DFT results

PBEsol predicts that NbV5 (P-3m1) has an electronic DOS in a window of about ±0.2 eV centered on the Fermi energy of 1.607 states/eV per atom, a VRH shear modulus G of 40.85 GPa, a Young's modulus (Voigt–Reuss–Hill average) of 114.4 GPa, a single-crystal elastic constant C11 of 242.9 GPa, a single-crystal elastic constant C12 of 160.5 GPa and a single-crystal elastic constant C13 of 172.5 GPa.